Computed values

formula & space group & system & functional & strain energy per atom [meV/atom] & mean in-plane normal stress in the tension-positive convention [GPa] \\
\hline
SiGeN2O & P1 & +0.75% biaxial strain in the (001) plane & r2SCAN & 1.055 & 1.851 \\